DFT results

Calculations on CrGeSe3 [No. 11] with r²SCAN+rVV10 yield a bulk modulus B0 of 40 GPa.